Calculations on an interstitial F atom (F<sub>i</sub>) in TaN in P-62m (under 1 bar of F2, if no compound forms) with r2SCAN (remark: not checked against measurements; beyond the dilute limit, so only a formal value) yield a common logarithm of the equilibrium F-to-host atom ratio in solid solution at 100 °C of 9.9, a common logarithm of the equilibrium F-to-host atom ratio in solid solution at 400 °C of 3.2 and a common logarithm of the equilibrium F-to-host atom ratio in solid solution at 800 °C of 0.2. With HSE06-D3(BJ)//r2SCAN+rVV10, we obtain for the etch step *ZrF4 + HCl(g) → *ZrF4-Cl + H (on 1 O) (HCl splitting its H-Cl bond) on fluorinated monoclinic ZrO2(-111), with 18.0 F per nm² (at a site with one Zr that starts bonded to O at 1.97, O at 1.99, O at 2.24, F at 2.02, F at 2.07, F at 2.16 and F at 2.36 Å, 1.33 nm² cell) (remark: not checked against measurements; the surface is metastable, as it has a lower form) a reactant adsorption energy (negative if bound) of -0.45 eV.